With DFT (PBEsol), we obtain for BaNi₂As₂ [C2/m] an electron-phonon coupling parameter of 0.574 and a mean free path of electrons at 300 K of 3.218 nm.

With DFT (PBEsol), we obtain for Ti₆AgTe₂ [P-62m] a volume per atom of 18 A^3/atom.

Calculations on ScAgS₂ [P-3m1] with RPA@r2SCAN yield an enthalpy of formation of -1.5 eV atom⁻¹.

With r2SCAN+D3(BJ), we obtain for ZrSnPtS₆ [Cm] (in the unit cell of ZrSnPtSe₆) an average nearest-neighbor distance of 2.488 Å and an average S-site bond length (3 nearest neighbors) of 2.546 Å.